| formula | case | method | remark | thickness-mode electromechanical coupling coefficient kt² [%] |
|---|---|---|---|---|
| Er-doped wurtzite AlN with Er on 41.7% of cation sites | stress-free, one quasi-random Al28Er20N48 cell | DFT (LDA) | the same calculation in r2SCAN+rVV10 missed its lab check | 19.8 |
| wurtzite Al0.75Sc0.25N co-doped with Hf on 8.33% of cation sites and C on 8.33% of anion sites | stress-free, one quasi-random Al32Sc12Hf4C4N44 cell | r2SCAN+rVV10 | this method missed its lab check | 17.4 |
| La-doped wurtzite Al0.75Sc0.25N with La on 16.7% of cation sites | (0001) film at +3% biaxial strain, one quasi-random Al28Sc12La8N48 cell | DFT (LDA) | the same calculation in r2SCAN+rVV10 missed its lab check | 28.2 |
| wurtzite GaN with Gd on 8.33% of the cation sites | (0001) film at +1% biaxial strain, one quasi-random Ga44Gd4N48 cell | DFT-r2SCAN | not checked against measurements | 3.7 |
| wurtzite-structure Al0.67Sc0.33N with 12.5% anion-site occupancy by oxygen and 4.17% charge-compensating metal-site vacancies | stress-free, one quasi-random Al30Sc16N42O6 cell | DFT-r2SCAN | the same calculation in r2SCAN+rVV10 missed its lab check | 20.3 |
| wurtzite AlN with Gd on 16.7% of the cation sites | (0001) film at +2% biaxial strain, one quasi-random Al40Gd8N48 cell | r2SCAN+rVV10 | this method missed its lab check | 11.9 |
| wurtzite ZnO alloyed with Li and Al at 8.33% and 8.33% of the cation sites, respectively | stress-free, one quasi-random Zn40Li4Al4O48 cell | DFT-PBEsol | not checked against measurements | 7.2 |
| wurtzite AlN with hafnium substituted on 6.25% of cation sites and a compensating cation-vacancy concentration of 2.08% of cation sites | (0001) film at -3% biaxial strain, one quasi-random Al44Hf3N48 cell | r2SCAN+rVV10 | this method missed its lab check | 3.4 |